* half-Heusler MgPdSb, (110)-oriented surface: DFT (r2SCAN) work function 4.45 eV
* PdSnSe in P213, (210)-oriented surface: DFT (r2SCAN) work function 4.93 eV